DFT results

[DFT-r2SCAN] tungstic oxide (WO₃) [P6₃, hexagonal], (112̄0) surface: surface formation energy = 0.57 J/m^2
[r²SCAN+rVV10] HgTe [P-3m1], (10-13) surface (remark: perhaps lowered by a distortion): surface formation energy = 0.14 J/m^2
[DFT-r2SCAN] chromium sesquiselenide (Cr₂Se₃) [P3̄1c, trigonal], (21̄1̄2) surface: surface formation energy = 0.67 J/m^2
[r²SCAN+rVV10] BaIn2Sn2Sb2 [R-3m], (01-18) surface (remark: perhaps lowered by a distortion): surface formation energy = 0.61 J/m^2
[DFT-r2SCAN] Sc2Ti2O7 [C2/m], (20-1) surface: surface formation energy = 1.10 J/m^2
[DFT-r2SCAN] Mn₃Pd [Pm3̄n, cubic], (210) surface: surface formation energy = 1.63 J/m^2
[DFT-r2SCAN] GdTi₄Fe₅ [P4/m, tetragonal], (130) surface: surface formation energy = 1.83 J/m^2
[DFT-r2SCAN] CoPd [Cmcm, orthorhombic], (001) surface: surface formation energy = 1.84 J/m^2
[DFT-r2SCAN] Mg₃MoN₄ [P6̄m2, hexagonal], (101̄4) surface (remark: may be polar): surface formation energy = 1.28 J/m^2
[DFT-r2SCAN] ZrTi3Cr2Mn6 [P3m1], (11-20) surface: surface formation energy = 1.93 J/m^2
[DFT-r2SCAN] La₂Ni₁₇ [R3̄m, rhombohedral], (112̄3) surface: surface formation energy = 1.92 J/m^2
[DFT-r2SCAN] Sr4CaTi4VN10 [P21/m], (001) surface: surface formation energy = 0.73 J/m^2
[DFT-r2SCAN] LiZr₂N₃ [P3̄m1, trigonal], (0001) surface, alternate slab termination (remark: may be polar): surface formation energy = 1.94 J/m^2
[DFT-r2SCAN] HfTi6Mn8Al [Pm-3m], (310) surface: surface formation energy = 1.83 J/m^2
[DFT-r2SCAN] Cs₂BaTe₂O₈ [Cm, monoclinic], (112̄) surface: surface formation energy = 0.26 J/m^2
[DFT-r2SCAN] TaRhCu [Pnma, orthorhombic], (013) surface: surface formation energy = 2.61 J/m^2
[DFT-r2SCAN] CoNiB [Fmmm], (311) surface: surface formation energy = 2.52 J/m^2
[r²SCAN+rVV10] Cs₈CrO₅(N₃)₃F [P1, triclinic], (011) surface, NSP calculation (remark: perhaps lowered by a distortion): surface formation energy = 0.25 J/m^2
[r²SCAN+U] MoF3 [Pm-3m], (100) surface: surface formation energy = 0.83 J/m^2
[DFT-r2SCAN] orthorhombic monostrontium ruthenate, (010) surface: surface formation energy = 1.34 J/m^2
[r²SCAN+rVV10] MnCoIrSi [F-43m], (211) surface: surface formation energy = 2.72 J/m^2
[DFT-r2SCAN] Y₆Fe₃Ni [Amm2, orthorhombic], (001) surface: surface formation energy = 1.18 J/m^2
[DFT-PBEsol] FeNi₃GaGe₃ [Pm, monoclinic], (101) surface: surface formation energy = 1.64 J/m^2
[DFT-r2SCAN] La₅Ru₂Bi [I4/mcm, tetragonal], (001) surface (remark: perhaps lowered by a distortion): surface formation energy = 0.63 J/m^2
[DFT-r2SCAN] ZrReSi [P4/nmm, tetragonal], (001) surface: surface formation energy = 1.53 J/m^2
[DFT-r2SCAN] Fe₅BeB₂ [I4/mcm, tetragonal], (001) surface, alternate slab termination: surface formation energy = 2.76 J/m^2
[r²SCAN+rVV10] Mg₂SiO₃(OH)₂ [P31m, trigonal], (101̄2) surface (remark: perhaps lowered by a distortion): surface formation energy = 1.86 J/m^2
[DFT-r2SCAN] SrCeBiAuO₆ [Pm, monoclinic], (010) surface: surface formation energy = 1.01 J/m^2
[DFT-r2SCAN] LiCdCo2Mn4S8 [P-42m], (112) surface: surface formation energy = 0.66 J/m^2
[DFT-r2SCAN] Ta12W12Os5Au3 [Im-3], (312) surface: surface formation energy = 3.12 J/m^2
[r²SCAN+U] MnFe₂F₈ [Cmmm, orthorhombic], (010) surface: surface formation energy = 0.47 J/m^2
[DFT-r2SCAN] orthorhombic dimanganese boride, (010) surface: surface formation energy = 2.59 J/m^2